{"compound": "Ag₂SrGe₂", "space_group": "I4/mmm, no. 139", "method": "r²SCAN", "CIE L*": 68, "a* value": -3, "colour coordinate b*": -7, "CIELAB chroma C*": 7}